First-principles data

monoclinic GeSi3O8 (C2/m) was studied in DFT-r2SCAN, where its Debye temperature from elastic constants equals 1064 K.